Formula	Symmetry	System	Method	Remark	Result
β-Si3N4	P63/m	Mg on Si's site, charge -1, Cs symmetry, local vibrational mode: the 3rd highest of 3, mostly of atoms other than the defect's Mg, in a phonon gap	HSE06 at r2SCAN's lattice	its lab check passed, but had no case like this; may lie within the host's longitudinal optical band	harmonic vibrational frequency 753 cm-1
diamond cubic Si	Fd-3m	C on Si's site next to interstitial O, charge 0, Cs symmetry, local vibrational mode: the highest of 5, an asymmetric Si-O-Si stretch	PBEsol at r2SCAN's lattice	-	harmonic vibrational frequency (64-site supercell, single k-point) 1087 cm-1
low-cristobalite SiO2(101) (NH2 coverage: 4.9 nm⁻²)	-	band of the umbrella of CH3 bonded to Si (3 modes per cell) at the reacting site after the step N-H* + SiMe3(NMe2) → N-SiMe3* + HNMe2, supercell cross-section 1.6 nm²	rev-vdW-DF2	such values missed their lab check in r2SCAN+rVV10; one of several forms of this termination; the product may have lower forms	intensity-weighted average harmonic wavenumber 1227 cm-1
clean Si0.75Ge0.25(001)-2×1	-	gain peak (mostly the symmetric Si-H stretch of SiH2 bonded to Si) in the infrared difference spectrum (after less before, reacting groups only, field normal to the surface, 20 cm-1 line width) of the step Si2H6(g) → Si2H5* + H* (at the two atoms of one dimer (bare Si and bare Si)), supercell cross-section 2.4 nm²	r2SCAN+rVV10	the product may have lower forms	harmonic frequency 2181 cm-1
monoclinic hafnium dioxide	P2_1/c	Si_Hf-Sr_Hf pair, charge -2, C1 symmetry, local vibrational mode: the highest of 3, mainly a stretch of O-Si	HSE06 at r2SCAN's lattice	its lab check passed, but had no case like this	harmonic vibrational frequency 987 cm-1
bare AlN(10-10)	-	band of the antisymmetric N-C stretch of CH3 bonded to N (mixed with the skeletal bend at Al bonded to four N; one mode per cell) at the reacting site after the step SiMe3(NMe2) → SiMe3* + NMe2*, supercell cross-section 0.9 nm²	DFT-PBEsol	the product may have lower forms	harmonic frequency 1177 cm-1
4H-carborundum	-	point defect N_i, 4H polytype, charge +1, C1 but nearly Cs symmetry, local vibrational mode: the 2nd highest of 3, mostly of atoms other than the defect's N	DFT-r2SCAN	may lie within the host's longitudinal optical band	harmonic vibrational frequency 997 cm-1; harmonic wavenumber for ¹²C → ¹³C isotopic substitution at a site 1.32 Å from the N atom of the defect 970 cm-1
hydroxylated α-Al2O3(0001) surface with 15.3 bridging OH groups per nm²	-	band of the bend of OH bonded to two Al (the lower in wavenumber of 2 such; 2 modes per cell) at the reacting site before the step O-H* + SiH2Cl2 → O-SiH2Cl* + HCl, supercell cross-section 1.4 nm²	DFT-PBEsol	such values missed their lab check in r2SCAN+rVV10; less sure, as it couples to atoms that were held	intensity-weighted average harmonic wavenumber 766 cm-1
bare Ru(0001) surface	-	band of the umbrella of CH3 bonded to N (mixed with the antisymmetric deformation of CH3 bonded to N; 7 modes per cell) at the reacting site after the step Hf(NMe2)4 → Hf(NMe2)3* + NMe2*, supercell cross-section 1.0 nm²	r2SCAN+rVV10	such values missed their lab check in r2SCAN+rVV10; the product may have lower forms	intensity-weighted average harmonic wavenumber 1438 cm-1; vibrational wavenumber in the harmonic approximation with hydrogen exchanged for deuterium 1081 cm-1
beta-gallia	C2/m	V_Ga-H_i pair, charge -2, at a 4-fold site of Ga, 4-fold site of Ga and a 4-fold site of Ga, C1 symmetry, local vibrational mode: the 2nd highest of 2, a bend or wag of H across its bond to O	DFT-r2SCAN	-	harmonic vibrational frequency 904 cm-1; ω_harm (¹⁶O→¹⁸O, one O at 0.97 Å from defect H) 898 cm-1
otherwise H-passivated (110) surface of Ge	-	band of the Ge-Si stretch of SiH3 bonded to Ge (one mode per cell) at the reacting site before the step SiH3* → SiH* + H2(g) (at two bonded surface atoms (Ge-SiH3 and Ge-H)), supercell cross-section 1.4 nm²	DFT-PBEsol	-	harmonic frequency 332 cm-1
gaseous PHBr	-	name: bromohydridophosphorus	ωB97X-D3(BJ)	-	vibrational wavenumber in the harmonic approximation (mode 1 out of 3, lowest first) 440 cm-1; vibrational wavenumber in the harmonic approximation (mode 2 out of 3, lowest first) 869 cm-1; vibrational wavenumber in the harmonic approximation (mode 3 out of 3, lowest first) 2425 cm-1